Simulation summary

PBEsol run on Sc4IrAl3 in Pmmm, neutral Al-site vacancy (V_{Al}) (next to 6 Al and 8 Sc), relative to the pure elements, supercell of 32 atoms finished: formation energy = 1.8 eV
OFR2 run on WTiMo2Te8 in P-6m2, neutral W-site vacancy (V_{W}), relative to the pure elements, supercell of 48 atoms (remark: doubtful: it includes the strain energy of another functional's geometry) finished: formation energy = 2.5 eV
OFR2 run on InAlBSb3 in Imm2, neutral Al-site vacancy (V_{Al}), relative to the pure elements, supercell of 30 atoms (remark: doubtful: it includes the strain energy of another functional's geometry) finished: formation energy = 1.7 eV
r²SCAN run on Ca2SnGeSe4 in P2/m, neutral Ge vacancy, 32-atom cell, from the pure elements finished: formation energy = 0.8 eV
HSE06 run on Hf4NiSi in P4/mcc, neutral Hf-on-Ni antisite, 24-atom cell, from the pure elements (remark: doubtful: it includes the strain energy of another functional's geometry) finished: formation energy = 2.6 eV
SevenNet-0 (machine-learned potential) run on Nb2MoAlC2 in P3m1, neutral antisite Mo on the Al sublattice (Mo_{Al}) (next to 6 Al, 3 Mo and 3 Nb), relative to the pure elements, supercell of 48 atoms finished: formation energy = 0.9 eV
PBEsol run on CoNiCuSi in F-43m, neutral Ni-on-Co antisite, 32-atom cell, from the pure elements finished: formation energy = -0.1 eV
r²SCAN run on Fr4IrO4 in C2/m, neutral Fr vacancy (4-fold site), 36-atom cell, from the pure elements (remark: not the ground state) finished: formation energy = 1.3 eV
HSE06+D3(BJ) run on TaNb2WS8 in Imm2, neutral S vacancy (site 3 of 4), 24-atom cell, from the pure elements (remark: doubtful: it includes the strain energy of another functional's geometry) finished: formation energy = 2.8 eV
r²SCAN+SOC run on Pd4AuIn3 in P4/mmm, neutral antisite Au on the Pd sublattice (Au_{Pd}), relative to the pure elements, supercell of 32 atoms (remark: doubtful: it includes the strain energy of another functional's geometry) finished: formation energy = 0.8 eV
MACE-MPA-0 (machine-learned potential) run on V2Pt3Se5Te5 in P1, neutral Te self-interstitial (Te_{i}), relative to the pure elements, supercell of 30 atoms (remark: doubtful: it includes the strain energy of another functional's geometry) finished: formation energy = 2.9 eV
r²SCAN run on Ti3TaN in Pm-3m, neutral Ta-site vacancy (V_{Ta}), relative to the pure elements, supercell of 40 atoms finished: formation energy = 2.1 eV